NaCaLuH₆ in P6̄, no. 174, neutral point defect Heᵢ, vs. pure elements, 27 atoms/cell | AM05 (remark: doubtful: it includes the strain energy of another functional's geometry) | defect formation enthalpy ΔHf 0.82 eV
Ga3Al3N5As in P3m1, neutral Ga vacancy (site 2 of 3), 48-atom cell, from the pure elements | r2SCAN | defect formation enthalpy ΔHf 2.02 eV
RbInP in C2/m, neutral F interstitial, 36-atom cell, from the pure elements | SCAN+rVV10 (remark: doubtful: it includes the strain energy of another functional's geometry) | defect formation enthalpy ΔHf -3.68 eV
ScAuGa in P-6m2, neutral Sc vacancy (site 1 of 2), 36-atom cell, from the pure elements | mBEEF (remark: doubtful: it includes the strain energy of another functional's geometry) | defect formation enthalpy ΔHf 2.78 eV